Computed values

r²SCAN on HSE06 geometries predicts that Rh_{i} in α-Al2O3 (R-3c, No. 167) (charge +1, spin 1, about S6 symmetry, nucleus: Al with 6 O at 1.82 to 2.09 Å and 1 Rh at 2.24 Å, 2.24 Å from the atom with the most spin, mean of 2 alike) has a quadrupole coupling constant CQ(²⁷Al) of -5.77 MHz and a Voronoi spin population of the atom of -0.011 electrons.
DD-PBE0 on HSE06 geometries predicts that the O_{N}-C_{N} associate in wurtzite AlN (charge +1, spin 1/2, about C1 symmetry, nucleus: Al with 2 N at 1.86 to 1.87 Å, 1 C at 1.91 Å and 1 O at 1.96 Å, 1.91 Å from the atom with the most spin) has a quadrupole coupling constant CQ(²⁷Al) of 16.0 MHz and a Voronoi spin population of the atom of 0.003 electrons.